DFT results

Within r2SCAN+U, LiLa2FeO6 [R-3] is found to have a net moment of 0.0 μB/atom.

Within r2SCAN+rVV10 shifted to the HSE06 gap, Br6 H1 Pa1 [P-1] is found to have an onset of direct absorption at 1 per μm of 3.47 eV, a calculated onset above band gap of 0.17 eV, an onset of direct absorption at 10 per μm of 3.62 eV, a direct absorption at 589 nm of 0.00 per μm and an efficiency of an ideal solar cell 0.5 μm thick by direct absorption of 1.5 %.

Within r²SCAN, CaNiCu2 [R-3m] is found to have an interband ε2 (0.5 eV) of 22, an interband ε2 (0.75 eV) of 12, an interband ε2 (1 eV) of 13, an interband ε2 (1.25 eV) of 16, an interband ε2 (1.5 eV) of 16 and an interband ε2 (2 eV) of 14.

N4 Nb1 Ti4 [I4/m] was studied in r²SCAN, where its mean Bader basin volume (Ti) equals 8.8 Å³, its mean Bader basin volume (Nb) equals 16.3 Å³ and its mean Bader basin volume (N) equals 11.1 Å³.

Pd3Au5 [Cmmm] was studied in r²SCAN, where its shear modulus equals 33.1 GPa, its Young's modulus equals 93.0 GPa, its Poisson ratio equals 0.41, its density equals 16.4 g/cm³, its hydrostatic bulk modulus equals 165 GPa and its universal anisotropy index equals 1.9.

Within r²SCAN, Ag4 Mg1 Zn8 [Pmm2] is found to have an interband ε2 (0.5 eV) of 119, an interband ε2 (0.75 eV) of 66, an interband ε2 (1 eV) of 40, an interband ε2 (1.25 eV) of 20, an interband ε2 (1.5 eV) of 15 and an interband ε2 (2 eV) of 13.

Within r2SCAN shifted to the HSE06 gap, orthoenstatite-type MgGeO₃ is found to have a refractive index at long wavelengths of 1.72, an electronic permittivity of 2.97, a refractive index at 589 nm of 1.74, a birefringence at long wavelengths of 0.021, a birefringence at 589 nm of 0.022 and a Abbe number of 52. Measurements on MgGeO3 (phase not stated) find a refractive index of 1.741 (at 589 nm, least principal value).

Within r²SCAN, Ag1 Hf1 K1 S3 [P2₁/m] is found to have a volume of 23 Å³/atom.